{"compound": "ligand redistribution Ti(CH3)3F(g) + Al(CH3)3(g) → Ti(CH3)4(g) + Al(CH3)2F(g)", "method": "ωB97M-V//ωB97X-D3(BJ)", "remark": "not checked against measurements", "molar reaction enthalpy ΔrH at T = 298 K [kJ/mol]": 31.3, "Gibbs free energy of reaction at 100 °C and 1 bar [kJ/mol]": 30.9, "Gibbs free energy of reaction at 200 °C and 1 bar [kJ/mol]": 30.6, "Gibbs free energy of reaction at 300 °C and 1 bar [kJ/mol]": 30.3, "Gibbs free energy of reaction at 400 °C and 1 bar [kJ/mol]": 30.0}
{"compound": "gaseous ReO3(NH2)", "system": "name: amidotrioxorhenium", "method": "binary-encounter-Bethe (BEB) theory on G0W0 levels//ωB97X-D3(BJ)", "remark": "not checked against measurements", "electron-impact ionization rate constant (Maxwellian EEDF, Te = 2 eV) [m³/s]": 1.3e-16, "electron-impact ionization rate constant (Maxwellian EEDF, Te = 3 eV) [m³/s]": 1.4e-15, "electron-impact ionization rate constant (Maxwellian EEDF, Te = 5 eV) [m³/s]": 1.1e-14, "electron-impact ionization rate constant (Maxwellian EEDF, Te = 10 eV) [m³/s]": 6.7e-14}
{"compound": "a-HfO2 with 6.7 OH per nm², modified by swapping OH for Br at 3.3 per nm²", "system": "recoil ejection of Hf from the surface, kick along the outward normal to the Hf atom, which has 5 Hf-O and 2 Hf-Br bonds to the surface and lies 3.55 Å below the highest atom, 1.19 nm² cell at 0 K, one trajectory after a recoil of 22.43 eV, the departing fragment being the kicked atoms with any ligands that hung on them, less any that have broken away", "method": "r2SCAN molecular dynamics", "remark": "may be off, as the trajectory didn't conserve energy well; a learned potential made the glass", "maximum restoring force on the departing fragment [eV/Å]": 8.88, "rise of the departing fragment at the peak restoring force [Å]": 3.40}
{"compound": "β-Si3N4 (0001) with surface densities of 6.0 nm⁻² for OH and 6.0 nm⁻² for NH", "system": "surface N atom (bonded to 2 H and 2 Si; donating 2 H bonds to O; 1.3 Å below the adsorbate-free surface's top heavy atom) beside intact adsorbed BCl3, adsorbate coverage of 0.67 per nm²", "method": "r2SCAN ΔSCF on r2SCAN+rVV10 geometries", "remark": "its lab check passed, but had no case like this; the surface is metastable, as it has a lower form; a bond of the surface opens", "BE(N 1s) relative to E_vac of the surface prior to adsorption (single-line experimental calibration) [eV]": 405.68, "N 1s BE shift from the substrate signal [eV]": 2.86, "initial-state contribution to the N 1s core-level shift relative to the substrate peak [eV]": 2.21, "relaxation contribution to the N 1s chemical shift with respect to the substrate peak [eV]": 0.65}
{"compound": "Ge-Ge bond cleavage in GeH(GeH3)(OH)-GeH3 (a cluster model of germanium) by NH2O⁻ in aqueous solution", "system": "explicit solvation by 3 further H2O, 1 mol dm⁻³ etchant, by an associative mechanism", "method": "B3LYP-D4/C-PCM", "remark": "this method missed its lab check; ωB97M-V's barriers for Ge and SiGe are far above those from measured etch rates", "Gibbs free energy at 25 °C of the upper point relative to the lower point (points taken from the ωB97M-V barrier) [kJ/mol]": 77.2}
{"compound": "O-doped Σ17(530)[001] symmetric tilt grain boundary in bcc W", "system": "1.14 solutes per nm² of boundary", "method": "RPBE", "remark": "the same calculation in r2SCAN missed its lab check", "ΔE_seg of the lowest-energy segregation site vs. the most stable bulk W site (negative = favourable) [eV]": -2.75}
{"compound": "Ca and Nb co-doped wurtzite GaN (33.3% and 16.7% of cation sites, respectively)", "system": "σ = 0, Ga24Ca16Nb8N48 SQS (one configuration), homogeneous P reversal, wurtzite → h-BN-like → inverted wurtzite", "method": "r2SCAN+rVV10", "V‡ per cation site [Å^3]": 26.41, "axial ratio c/a at the transition state": 1.237, "computed bandgap (at the transition state) [eV]": 1.39}
{"compound": "SiHI3* scission to SiHI2* + I* over Ni-terminated δ-phase Ni2Si (100) (lattice axes b < a < c) carrying 2.9 preadsorbed PF3 per nm²", "system": "supercell area of 1.05 nm²", "method": "optB88-vdW//rev-vdW-DF2", "remark": "not checked against measurements; the layer rearranges into a higher form than its reference, and a lower one may exist; an adsorbate has partly split; an adsorbed state may be short-lived", "ΔE of reaction with adsorbates at infinite separation [eV]": -0.95}
{"compound": "amorphous phase of In-Ga-Zn-O with 1:2:1 cation stoichiometry", "system": "Zn atom (bonded to 4 O; 2.95 Å from the defect) at interstitial H (charge -1; as H on metal; nearest metals Ga at 1.6 Å, Zn at 2.1 Å, In at 2.8 Å, Zn at 3.0 Å and Zn at 3.2 Å)", "method": "LAK on r2SCAN geometries", "remark": "such values missed their lab check; a learned potential made the glass; usually not the lowest form at this charge", "⁶⁷Zn quadrupole coupling constant (C_Q) [MHz]": 15.3}
{"compound": "(-111)-oriented monoclinic ZrO2 after surface hydroxylation (4.5 × 10¹⁴ OH/cm² in bridging sites)", "system": "Cl atom (bonded to Ta) of intact adsorbed TaCl5, adsorbate coverage of 0.75 per nm²", "method": "r2SCAN ΔSCF on r2SCAN+rVV10 geometries", "remark": "not checked against measurements; a bond of the surface opens", "ΔBE Cl 2p3/2 vs. gaseous TaCl5 reference averaged over 5 Cl atoms bonded to Ta [eV]": -3.07, "Cl 2p3/2 CLS, initial-state component, relative to Cl bonded to Ta in TaCl5(g), 5-atom mean [eV]": -2.05, "final-state (screening) contribution to the Cl 2p3/2 binding-energy shift relative to Cl bonded to Ta in gaseous TaCl5, averaged over 5 such atoms [eV]": -1.02}
{"compound": "Ge", "space_group": "Fd-3m", "system": "ordered alloy with Ga on 1 of 16 Ge sites, neutral Ge15Ga cell of symmetry F-43m", "method": "RPBE", "average lattice constant a (per host unit cell) [Å]": 5.814}
{"compound": "rhombohedral BaO3Ti", "system": "Pt_i", "method": "HSE", "remark": "a lower state may be missing; this method missed its lab check on levels", "ZPL (e⁻ capture at q = +3) [eV]": 3.19, "relaxation energy E_rel (electron capture, initial charge +3) [eV]": 0.87, "average vibrational quantum for electron capture by a centre of charge +3 [meV]": 73, "Huang–Rhys factor (lower bound) for electron capture in the +3 charge state": 11.9, "classical barrier for nonradiative electron capture in the +3 charge state [eV]": 1.55, "PL peak position for radiative electron capture by the +3 charge state [eV]": 2.32}